Calculated properties

crystal  system  theory  remark  result
gaseous Sn(NMe2)4  name: tetrakis(dimethylamido)tin (TDMASn)  ωB97M-V//ωB97X-D3(BJ)  -  proportion of N 2p character in the vertically ionised molecular orbital 78 %; proportion of H 1s character in the vertically ionised molecular orbital 18 %; r<sub>rms</sub> of the orbital vacated on vertical ionisation 2.3 Å
decomposition of adsorbed SiH<sub>2</sub>Cl<sub>2</sub> to adsorbed SiHCl<sub>2</sub> and adsorbed H on silicon-terminated CoSi<sub>2</sub>(111) with 16.1 preadsorbed silicon atoms per square nanometer  1.12 nm² cell  rev-vdW-DF2  this method missed its lab check on clean surfaces' barriers; the clean surface's value is doubtful; it binds differently on the clean surface  difference in gas-referenced transition-state energy between the covered and clean surfaces (covered − clean) 0.29 eV
the aqueous cleavage of the Si-O bond of Si(CH3)(OH)2-OSiH3 (a cluster model of a low-k organosilicate) by HF with HCl  3 further explicit waters, etchant at 1 mol/L, its parts already together, associative path  r2SCAN-D4/SMD//B3LYP-D4  this method missed its lab check; the change with temperature is unreliable  log10 of the reaction rate per bond in 1/s from the Eyring equation at 80 °C with the preassociated etchant complex at 1 M 2.6
the gas-phase dissociative ionization e⁻ + MgI2 → MgI⁺ + I + 2 e⁻  -  B2GP-PLYP-D3(BJ)//ωB97X-D3(BJ)  not checked against measurements  thermochemical threshold at 0 K 10.77 eV
solid Cu(C7H11N2)2 (C7H11N2 has SMILES CC([NH-])=CC1=NCCC1)  molecular crystal, space group P-1, 2 formula units per primitive cell  rev-vdW-DF2  -  ρ 1.492 g/cm³; lowest Γ-point optical phonon wavenumber 29 cm-1
aqueous cleavage of the Ge-O bond of Ge(OH)3-OSi(OH)3 (a cluster model of SiGe's oxide) by H2O2 (keeping its O-O bond)  3 further explicit waters, etchant at 1 mol/L, associative path  ωB97M-V/SMD//B3LYP-D4  this method missed its lab check  electronic energy of the product complex relative to the isolated reactants -37.5 kJ mol⁻¹
short-circuited Ir(111)/wurtzite Zn<sub>0.67</sub>Mg<sub>0.33</sub>O(0001)/Ir(111) capacitor  8 cation planes thick, ordered alloy with zigzag chains of the rarer cation, fcc Ir strained to fit the film, abrupt single-domain model  RPBE on r2SCAN+rVV10 geometries  not checked against measurements; a band edge is near the Fermi level in r2SCAN+rVV10, so carriers may spill into the film  out-of-plane electric field in the film (negative when opposite to the polarization) 4.9 MV/cm
monoclinic P21/c Hf<sub>0.5</sub>Zr<sub>0.5</sub>O<sub>2</sub> with 9.38% cation-site Ni doping and 4.69% of O sites vacant for charge compensation  stress-free, one quasi-random Zr15Hf14Ni3O61 cell  DFT-HSE06  -  one third of the trace of the static dielectric tensor at fixed strain 17.5; lowest principal low-frequency permittivity at constant strain, electronic plus ionic 15.2; median principal value of the static relative permittivity tensor, constant strain 18.1; largest principal static ε<sub>r</sub> at constant strain 19.1